First-principles data

scattering in proportion to the density of states in r2SCAN with spin-orbit coupling gives Tl3NbTe4 (space group I-43m) (temperature: 600, doping: 21) a Seebeck coefficient α with DOS-proportional scattering at an n-type doping level of 10²¹ cm⁻³ and 600 K of -69 μV K⁻¹ and a thermopower at 600 K for hole doping of 10²¹ cm⁻³ in the DOS scattering model of 71 μV K⁻¹.
r²SCAN predicts that LiNiSb (space group R-3m) has a ΔE vs. competing phases of 24 meV atom⁻¹ and a Fermi-level density of states of 0.41 per eV per atom.
r²SCAN predicts that CsNbB2O6 (space group Pmn21) has a density ρ of 3.86 g cm⁻³, a ΔE vs. competing phases of -12 meV atom⁻¹ and a cohesive energy of the solid of 6.37 eV/atom.
r2SCAN+rVV10 gives wurtz-stannite AgCd2GaSe4 a magnetic moment of 0.00 μ_B/atom.